First-principles data

Crystal & Symmetry & Case & Functional & Remark & Energy of substitution [eV] \\
\hline
Cd$_{3}$SSe$_{2}$ & Cc & P$_{S}$ defect, 1 in 6 & r²SCAN & - & 2.54 \\
2H-ScCuO2 & P63/mmc & La substituting for Sc, 1 in 8 & HSE06 & doubtful: two programs disagree under PBEsol & 1.66 \\
HfPtSi & Pnma & Mn$_{Pt}$ defect, 1 in 8 & r²SCAN+rVV10 & doubtful: it includes the strain energy of another functional's geometry & 1.26 \\
Ti$_{3}$NbGe$_{5}$Si$_{3}$ & P2 & Cu$_{Ge}$ defect (next to 4 Ge, 1 Nb, 5 Si and 4 Ti), 1 in 15 & optB88-vdW & doubtful: it includes the strain energy of another functional's geometry & 0.52 \\
Rb$_{3}$AuBr$_{2}$ & I4/mmm & Cs$_{Rb}$ defect (next to 4 Au and 2 Br), 1 in 15 & r²SCAN+D3(BJ) & - & -0.06 \\
HfTa$_{2}$Nb$_{3}$C$_{6}$ & P3m1 & N$_{C}$ defect (site 5 of 6), 1 in 24 & r²SCAN & doubtful & -1.04 \\
L10 VIr & P4/mmm & Ta substituting for V, 1 in 16 & optB88-vdW & doubtful: it includes the strain energy of another functional's geometry & -0.28 \\
ordered In$_{0.5}$Ga$_{0.5}$Se & P$\bar{6}$m2 & Br$_{Se}$ defect (site 2 of 4), 1 in 24 & LDA & doubtful: it includes the strain energy of another functional's geometry & 0.57 \\